DFT results

Q: What does PBE0-D3(BJ)//ωB97X-D3(BJ) give for the gas-phase electron-impact dissociative ionization e + PI3 → PI2⁺ + I + 2e (remark: not checked against measurements)?
A: The thermochemical threshold energy at 0 K is 10.05 eV.

Task: estimate the r2SCAN+rVV10 result for the reaction Ru(PhEt)(Et-chd·H)* + H2 → RuH(PhEt)* + Et-chd·H2 on amorphous SiO2 surface with OH groups at a density of 4.1 nm⁻², following the adsorption step Ru(PhEt)(Et-chd) + O-H* → O-Ru(PhEt)(Et-chd·H)* (1.45 nm² supercell) (remark: one patch of a glass that a learned potential made; the precursor's own reaction is doubtful; the slab has a lower form).
Answer: Bader charge of the reacting Ru atom at the transition state 0.85 e and Bader charge of the reacting C atom at the transition state -0.15 e

Task: estimate the r2SCAN meta-GGA result for a selenium–fluorine defect pair (Se_Si–F_i) in Si (charge 0, C1 but nearly Cs symmetry, local vibrational mode: the only one, mainly a stretch of Si-F) (remark: a nearby empty level may soften the modes too much).
Answer: harmonic wavenumber 819 cm-1, harmonic wavenumber (64-site cell, one k-point) 816 cm-1 and harmonic wavenumber (³⁰Si in place of ²⁸Si at a Si 1.62 Å from the defect's F) 809 cm-1

Task: estimate the DFT (PBEsol) result for the solute Cd on the (111) surface of Ni (Fm-3m) (unreconstructed, with the A step (close-packed, with a square microfacet), on the vicinal (557) surface with terraces 12.0 Å wide, one Cd per 7.3 Å of step, with Cd in place of a step-edge Ni atom).
Answer: height above the unrelaxed step edge 0.32 Å, offset from the unrelaxed step edge towards the lower terrace 0.21 Å and shortest Cd-Ni distance 2.57 Å

Q: What does HSE06 on r2SCAN geometries give for an H atom (neighbours In at 1.71 Å (which has 3 O), In at 1.98 Å (5 O); nearest O at 2.24 and 2.87 Å) at interstitial H (charge -1; as H on metal; nearest metals In at 1.7 Å, In at 2.0 Å, Ga at 3.2 Å, Ga at 3.5 Å and In at 3.5 Å) in amorphous indium-gallium oxide (1:1 In:Ga) (remark: such values missed their lab check, which had only other elements; a learned potential made the glass; usually not the lowest form at this charge; includes a lasting rearrangement of the glass)?
A: The quadrupole coupling C_Q of ²H is 0.072 MHz and the field-gradient asymmetry η is 0.30.

Q: What does vdW-DF2 give for InCl3 on H-covered Ru(0001) (θ_H = 1 ML, fcc hollows) (molecularly adsorbed at 0.99 per nm²)?
A: The shortest bond from adsorbate In to surface Ru is 3.14 Å.

Q: What does LAK on r2SCAN geometries give for an In atom (bonded to 6 O; 2.95 Å from the defect) at interstitial H (charge +1; as a hydroxyl; nearest metals Ga at 2.3 Å, Zn at 2.5 Å, Zn at 2.9 Å, In at 3.0 Å and In at 3.1 Å) in amorphous In-Ga-Zn oxide (In:Ga:Zn = 2:2:1) (remark: such values missed their lab check, which had only other elements; a learned potential made the glass)?
A: The quadrupole coupling C_Q of ¹¹⁵In is 177 MHz.

Task: estimate the r2SCAN meta-GGA result for an In atom (neighbours O at 2.06, 2.14, 2.14, 2.17 and 2.26 Å; nearest metal Zn at 3.20 Å; 5.04 Å from the defect) at an O vacancy (charge +1; the missing O was bonded to 1 In, 1 Ga and 1 Zn; nearest metals In at 1.7 Å, Zn at 1.9 Å, Ga at 2.7 Å, Zn at 2.9 Å and Zn at 3.6 Å) in underdense amorphous InGaZnO4 of density 4.75 g/cm³ (remark: a learned potential made the glass; this form is never the stable one in HSE06).
Answer: net s spin on the atom (in its PAW sphere) 0.005 electrons, net p spin on the atom (in its PAW sphere) 0.003 electrons and net d spin on the atom (in its PAW sphere) 0.001 electrons

Task: estimate the HSE06 hybrid DFT result for a hydrogen atom occupying an antimony lattice site (H_Sb) in gallium antimonide (GaSb) (remark: an unsure finite-size correction; a charge may not be stable; spin-orbit coupling matters here, and is left out).
Answer: transition level above valence band (+2/0) 0.16 eV and transition level below conduction band (+2/0) 0.72 eV

Task: estimate the r2SCAN+rVV10 result for (001)-oriented polar orthorhombic ZrO2 (space group Pca2_1) between short-circuited (0001)-oriented titanium electrodes (8 cation planes thick, hcp Ti strained to fit the film, abrupt single-domain model, polarization counted from cubic fluorite, planes counted from the interface that the polarization points away from) (remark: not checked against measurements; the film became distorted at an interface).
Answer: out-of-plane polar cation-anion offset in cation plane 2 0.26 Å, out-of-plane polar cation-anion offset in cation plane 3 0.27 Å, out-of-plane polar cation-anion offset in cation plane 4 0.27 Å, out-of-plane polar cation-anion offset in cation plane 5 0.27 Å, out-of-plane polar cation-anion offset in cation plane 6 0.27 Å and out-of-plane polar cation-anion offset in cation plane 7 0.18 Å

Task: estimate the rev-vdW-DF2 result for the reaction Ir(C2H4)2(Cp)* + O* → Ir(C2H4)2* + cyclo[CH(O)CHCHCHCH]* on Ir(111) (remark: this method puts whole depositions too far uphill).
Answer: reaction energy (each species adsorbed separately) -2.30 eV

Task: estimate the transition-state theory with Eckart tunneling on ωB97M-V//ωB97X-D3(BJ) result for the gas-phase abstraction SiBr4 + SiCl3 → SiBr3 + SiBrCl3.
Answer: log10 of the rate constant in cm³ molecule⁻¹ s⁻¹ (100 °C, high-pressure limit) -19.3, log10 of the rate constant in cm³ molecule⁻¹ s⁻¹ (200 °C, high-pressure limit) -18.2, log10 of the rate constant in cm³ molecule⁻¹ s⁻¹ (300 °C, high-pressure limit) -17.6 and log10 of the rate constant in cm³ molecule⁻¹ s⁻¹ (400 °C, high-pressure limit) -17.1